Computed values

When a sheet of Ge2SeTe (+0.75% biaxial strain in its plane) is calculated with LDA (remark: doubtful), the electron affinity is 3.84 eV.